First-principles data

GeORb2Se2 in P-1, #2 by r2SCAN+rVV10 -> energy spacing of the two uppermost valence bands 0.05 eV
Zn3Al9S16 in R3m by r²SCAN -> ε″ (interband, 0.5 eV) 8.6, ε″ (interband, 0.75 eV) 1.9, ε″ (interband, 1 eV) 0.57, ε″ (interband, 1.25 eV) 0.21, ε″ (interband, 1.5 eV) 0.14, ε″ (interband, 2 eV) 0.03